Calculated properties

monoclinic barium sulfite (BaSO₃) (space group No. 11), in the BaSeO₃ lattice | HSE06 hybrid DFT | calculated band gap: 5.91 eV